Computed values

Crystal	Symmetry	System	Theory	Remark	Result
ordered BiSbSe₀.₅S₁.₅Te	-	two-dimensional crystal	HSE06@PBE	doubtful	electron affinity 4.58 eV
RbAu3Se2	P-3m1	Bi substituting for Se, 1 in 12	revPBE+D3(BJ)	doubtful: it includes the strain energy of another functional's geometry	substitution energy 1.71 eV
ordered Ge₀.₅Si₀.₅O₂	P4̄2₁m	(100) slab, 6.5 Å thick	LDA	doubtful: it includes the strain energy of another functional's geometry	surface energy 1.50 J/m²
scandium aluminate (ScAlO₃)	R3̄c	-	RPBE	-	hole mass (harmonic mean over directions) 0.954 m_e
Sn₂Pb₅S₄Se₃	C2	neutral H interstitial (Hᵢ), 28-atom cell, μ_i = μ_i(pure element)	PBE	doubtful: it includes the strain energy of another functional's geometry	formation energy 1.63 eV
ordered AlP₀.₅As₀.₅	P3m1	neutral As antisite on the P site (AsP), +1.2% biaxial strain in the (0001) plane, 36-atom supercell	PBE	-	mean outward shift of the defect site's first shell of neighbours 0.065 Å; largest shift of a host atom 0.073 Å
lithium iron arsenide (LiFeAs)	P4/nmm	-	revPBE	-	density of states within about 0.2 eV of the Fermi level 0.602 states/eV per atom; spin polarisation near the Fermi level -52.66 %; largest spin moment on one atom 0.496 μB
Al₂InP₃	P3m1	(112̄0) slab, 8.0 Å thick	PBEsol+D3(BJ)	-	electron affinity 4.10 eV
Cd₅PbSe₃S₂Te	Cm	-	HSE06@PBE	-	theoretical band gap 1.38 eV
Zr₂HfN₃	P3̄m1	(101̄0) slab, 5.5 Å thick	PBEsol	-	mean distance to the nearest neighbour 2.073 Å; distance between the film's outermost nuclei 4.226 Å; shortest distance between two atoms 2.023 Å
α′-CoFe	-	(110) slab, 9.9 Å thick	PBEsol	-	magnetic moment 2.21 μB per atom
tin monophosphide (SnP)	-	(100) thin film, with a thickness of about 12 Å	PBEsol	-	work function 4.74 eV